Simulation summary

Compound	Case	Theory	Remark	Result
CH₃CH₂CH₂CH₂* scission to CH₃CH₂CH₂CH* + H* on Si-terminated ZrSi₂ (021) (axis convention c < a < b)	-	rev-vdW-DF2	not checked against measurements	reaction energy at infinite separation of the adsorbed species 0.35 eV
reaction TaCp2* → Ta(Cp)* + (Cp)* on N-terminated ε-TaN(10-11)	-	RPBE//rev-vdW-DF2	this method puts whole depositions too far uphill	reaction energy at infinite separation of the adsorbed species -0.25 eV
amorphous SiO2 with 4.1 OH per nm²	reaction O-H* + O-SnMe3* → (O)2SnMe2* + CH4 (later ligand exchange; following O-H* + SnMe4 → O-SnMe3* + CH4; the grafted Sn is bonded to one O of the surface), 1.45 nm² cell	HSE06-D3(BJ)//r2SCAN+rVV10 with a ωB97M-V cluster correction	not checked against measurements; may be largely strain; one patch of a glass that a learned potential made	energy of reaction including desorption of the gaseous product -0.23 eV; surface reaction energy before desorption of the gaseous product -0.46 eV; desorption energy E_des of the gaseous product 0.24 eV
reaction Al(CH₃)₂Cl* + NiCl₂* → Al(CH₃)₂Cl₂* + NiCl* on the Al-terminated NiAl(100) surface	-	RPBE//rev-vdW-DF2	this method puts whole depositions too far uphill	reaction energy at infinite separation of the adsorbed species 0.11 eV